[r²SCAN with semicore states] In-Ga-Zn oxide (amorphous, 10:1:1 metal atomic ratio), Zn atom (bonded to 5 O at 2.02 to 2.27 Å), quenched structure 6, no defects (remark: such values missed their lab check; a learned potential made the glass): quadrupole coupling C_Q of ⁶⁷Zn = 17.7 MHz
[G0W0@ωB97X-D3(BJ)//ωB97X-D3(BJ)] gaseous Ta(NtBu)(NEt2)2, name: (tert-butylimido)bis(diethylamido)tantalum (remark: not checked against measurements): binding energy of occupied level 13 (counted from the highest, with levels of like energy grouped) = 13.4 eV, binding energy of occupied level 14 (counted from the highest, with levels of like energy grouped) = 13.5 eV, binding energy of occupied level 15 (counted from the highest, with levels of like energy grouped) = 13.8 eV, binding energy of occupied level 16 (counted from the highest, with levels of like energy grouped) = 14.0 eV, binding energy of occupied level 17 (counted from the highest, with levels of like energy grouped) = 14.5 eV, binding energy of occupied level 18 (counted from the highest, with levels of like energy grouped) = 14.7 eV
[r²SCAN+rVV10//rev-vdW-DF2] reaction Mo(CH2CHCH2)Cp(CO)2* → Mo(CH2CCH2)Cp(CO)2* + H* on Mo(321) precovered with 10.8 O per nm², 1.67 nm² of surface per periodic cell (remark: the same calculation in rev-vdW-DF2 missed its lab check on clean surfaces' barriers): energy of the transition state relative to the gas-phase reactant = 0.25 eV
[r²SCAN on r²SCAN+rVV10 geometries] 0.25 ML O(fcc)/Pt(111)-(2×2), Ru atom (in C9H9O3Ru; bonded to 7 C, and to Pt of the surface) of the adsorbed product of the step Ru(dmbd)(CO)3 → C9H9O3Ru* + H* (Ru(dmbd)(CO)3 dissociates at a C-H bond of one of the diene's methyls; dmbd = 2,3-dimethylbutadiene), adsorbed at a surface density of 0.94 × 10¹⁴ per cm² (remark: the program warned about the relaxation's electronic state; the product may have lower forms): Bader charge of Ru (ground state) = 0.73 e, Bader charge of Ru (with the core hole, counting its charge) = 0.36 e, adsorbate's gain of Bader electrons with the core hole (which overstates the charge transfer) = 0.92